{"compound": "Au3Ag5In4", "space_group": "P3m1, #156", "system": "neutral In-on-Ag antisite (InAg) (next to 12 Ag), relative to the pure elements, supercell of 48 atoms", "method": "r2SCAN", "formation enthalpy [eV]": -0.37}
{"compound": "L12 PuPd3", "space_group": "Pm-3m", "system": "(111) surface, 9.3 Å film", "method": "vdW-DF-cx", "vacuum work function [eV]": 4.22}
{"compound": "CaZnSn", "space_group": "Cmcm, #63", "method": "PBEsol", "a-axis length [angstrom]": 4.588, "cell parameter along the b axis [angstrom]": 7.900, "cell length c [angstrom]": 7.800, "theoretical density [g/cm3]": 5.267, "⟨dNN⟩ [angstrom]": 2.850, "mean nearest-neighbour (NN) distance of calcium for a coordination number of 12 [angstrom]": 3.283}
{"compound": "MnCoNi2", "space_group": "I4/mmm, #139", "system": "(100) slab, 6.9 Å thin film", "method": "HSE06", "density of states within about 0.2 eV of the Fermi energy [states/eV per atom]": 0.232, "spin polarisation near the Fermi level [%]": -15.80, "largest atomic spin magnetic moment [μB]": 4.154}
{"compound": "Hf3Zr5C2N2", "space_group": "C2, #5", "method": "r2SCAN", "mean atomic volume [Å³/atom]": 16.6}
{"compound": "LaYInGa", "space_group": "F-43m, #216", "method": "MACE-MPA-0 (machine-learned potential)", "mean atomic volume [Å³/atom]": 27.1}
{"compound": "Ta4NbTe4", "space_group": "I4/m, #87", "method": "HSE06", "mean atomic volume [Å³/atom]": 21.3}
{"compound": "Zr2Co2Al", "space_group": "Immm, #71", "system": "(100) slab, 4.0 Å thin film", "method": "HSE12s", "remark": "doubtful", "density of states within about 0.2 eV of the Fermi energy [states/eV per atom]": 0.457}
{"compound": "TiMn2Pt3", "space_group": "Cmmm, #65", "method": "r2SCAN", "remark": "not the ground state; doubtful", "net magnetic moment μ [μB/atom]": 1.33}
{"compound": "Zr2ZnPd8Ag", "space_group": "I4mm", "system": "far pair", "method": "HSE06", "density of states within about 0.4 eV of the Fermi energy [states/eV per atom]": 0.154}
{"compound": "MnReIr8", "space_group": "P4/m", "method": "LDA", "net magnetic moment μ [μB/atom]": 0.23}
{"compound": "CuSn2S4", "space_group": "I41/amd", "system": "Zn substituting for Cu, 1 in 4", "method": "OFR2", "remark": "doubtful: it includes the strain energy of another functional's geometry", "substitution energy [eV]": -0.22}